| Compound | Space group | Method | Remark | Alloy formation enthalpy from the I4̄m2 parent compounds LaSi₂NbO₈ and LaGe₂NbO₈ [meV atom⁻¹] |
|---|---|---|---|---|
| LaSiGeNbO₈ | I4̄m2, tetragonal | HSE03 | doubtful: it includes the strain energy of another functional's geometry | 15.00 |